{"compound": "silicon on the carbon site near the interface of SiO₂ with the polar faces of 4H-SiC (model 3)", "system": "in 4H-SiC, 3.8 Å from Si-face SiO₂/4H-SiC(0001) interface 1, site coordinated by 4 Si", "method": "hybrid DFT (HSE06)", "remark": "one site in one model; one charge is only metastable; this method missed its lab check", "transition level above valence band of 4H-SiC (+2/+1) [eV]": -0.33, "transition level below conduction band of 4H-SiC (+2/+1) [eV]": 3.47, "transition level above valence band of amorphous SiO2 (+2/+1) [eV]": 2.14, "transition level below conduction band of amorphous SiO2 (+2/+1) [eV]": 5.34}
{"compound": "a Si vacancy near the interface of Al2O3 on 4H-SiC(0001)", "system": "3.3 Å into the 4H-SiC from interface 1, the Si face, (0001), of 4H-SiC against Al2O3, at a site bonded to 4 C", "method": "HISS", "remark": "one site in one model; a metastable level in HSE06; the defect moves or rebonds away from this site; the same calculation in HSE06 missed its lab check", "transition level above valence band of 4H-SiC (+1/0) [eV]": 2.45, "transition level above valence band of 4H-SiC (0/-1) [eV]": 2.03}